Formula	Space group	System	Method	Remark	Result	measured
TaNb4VN6	P-6	+2% [1-100] uniaxial strain, lateral dimensions fixed	DFT-LDA	-	density of states within about 0.4 eV of the Fermi energy 0.234 states/eV per atom	-
Ba3TaTi2O9	P4/mmm	at a pressure of 9 GPa	GGA-PBE	-	density of states within about 0.4 eV of the Fermi energy 0.180 states/eV per atom	-
CoFe	P-3m1	-	GGA-PBEsol	doubtful	density of states within about 0.4 eV of the Fermi energy 1.335 states/eV per atom; largest single-site spin moment (m_max) 1.422 μ_B	CoFe (Pm-3m): ordered moment 2.9 μB (for Fe)
WTiO4	Pmn21	-	DFT-LDA	-	density of states within about 0.4 eV of the Fermi energy 0.411 states/eV per atom	-